Simulation summary

r2SCAN meta-GGA predicts that La8In2Bi [C2/m, No. 12] has a Fermi-level density of states g(E_F) in the presence of SOC of 1.09 per eV per atom.
r2SCAN meta-GGA gives SrMg5Au3 [Cmcm, No. 63] a plasma energy ħω_p of 4.84 eV, a √⟨v_F²⟩ of 7.11 ×10⁵ m/s, a ρλ of 15.8 ×10⁻¹⁶ Ω m², a minimum plasma frequency of 3.63 eV, a highest plasma frequency ω_p in any direction of 5.54 eV and a resistivity–mean free path product along the best axis of 12.2 ×10⁻¹⁶ Ω m².
r²SCAN+rVV10 gives NpOCl4 [I4/m, No. 87] a 6d orbital population per Np atom (occupied states) of 1.8, a VBM-referenced center of mass of the occupied Np 6d partial DOS of -2.68 eV, a 5f orbital population per Np atom (occupied states) of 3.7, a VBM-referenced center of mass of the occupied Np 5f partial DOS of -1.18 eV, a 2p orbital population per O atom (occupied states) of 4.3 and a VBM-referenced center of mass of the occupied O 2p partial DOS of -3.01 eV.
r²SCAN+rVV10 predicts that BaYAlS4 [P2_1/m, No. 11] has a 5p orbital population per Ba atom (occupied states) of 6.0, a VBM-referenced center of mass of the occupied Ba 5p partial DOS of -12.38 eV, a 4d orbital population per Y atom (occupied states) of 1.7, a 3p orbital population per Al atom (occupied states) of 1.7, a 3p orbital population per S atom (occupied states) of 4.9 and a VBM-referenced center of mass of the occupied S 3p partial DOS of -2.11 eV.
HSE06 hybrid DFT predicts that Fe2O2(TeO3) [P21/c] has a computed direct band gap of 3.56 eV and a bandgap calculated with spin–orbit coupling (SOC) of 3.40 eV.
r²SCAN+rVV10 shifted to the HSE06 gap gives K3Ag3As2 [R-3m, No. 166] a n_o(589 nm) of 3.67 and a refractive index at 589 nm for light polarized along c of 3.26.
r2SCAN meta-GGA gives FePd6Pt5 [Immm] an E_f of -0.10 eV atom⁻¹.
r2SCAN meta-GGA gives Pt2Ag5Au4 [P2/m] an average volume per atom of 17.4 Å³ per atom.